Simulation summary

monoclinic hexavanadium tridecaoxide (#12); rev-vdW-DF2 (remark: open d shells are described poorly without a U); relative energy of a competing Fmmm phase (this structure = 0) 0.007 eV per atom